According to hybrid DFT (HSE06), rhombohedral K<sub>2</sub>CdSnCl<sub>6</sub> in R3 has a conduction-band effective mass of 0.45 m0.
At the DFT (PBEsol) level, B2 MgO (at 8 GPa) shows a conduction-band effective mass of 0.30 m0.
At the SCAN+rVV10 level, triclinic PN<sub>2</sub>F<sub>5</sub> in P1 (remark: doubtful) shows a conduction-band effective mass of 2.69 m0.
At the WC level, orthorhombic PbCd<sub>3</sub>SeTe<sub>3</sub> in Pmm2 (-0.5% biaxial strain in the (001) plane) shows a conduction-band effective mass of 0.25 m0.
According to hybrid DFT (HSE06), tetragonal K<sub>3</sub>InF<sub>6</sub> in I4/m has a conduction-band effective mass of 0.58 m0.
At the DFT (PBEsol) level, tetragonal CrO in P4<sub>2</sub>/mmc (-2.4% biaxial strain in the (001) plane) shows a conduction-band effective mass of 0.50 m0.
At the rev-vdW-DF2 level, orthorhombic SeO<sub>2</sub> in P2<sub>1</sub>2<sub>1</sub>2<sub>1</sub> (at 3 GPa) shows a conduction-band effective mass of 0.73 m0.
At the mBJ level, Al4Se4TeS in Pmm2 shows a conduction-band effective mass of 0.56 m0.
At the DFT (r2SCAN) level, chalcopyrite CuAlS<sub>2</sub> in I-42d (+0.5% biaxial strain in the (001) plane) shows a conduction-band effective mass of 0.43 m0. Experiment gives unstrained CuAlS2 (I-42d) an electron mass of 0.12 m_e (single crystal, exciton reflectivity analysis).
At the HSE06+D3 level, monoclinic C<sub>4</sub>H<sub>5</sub>ClN<sub>2</sub>O<sub>4</sub> in P2<sub>1</sub>/c (at 1.5 GPa) (remark: doubtful: the result may have an error that comes from the set-up or the analysis) shows a conduction-band effective mass of 3.87 m0.
According to GLLB-SC, hexagonal CaCdPH in P6<sub>3</sub>mc has a conduction-band effective mass of 0.49 m0.
According to SOGGA11, orthorhombic CO<sub>2</sub> in Cmce (at 0.5 GPa) has a conduction-band effective mass of 1.81 m0.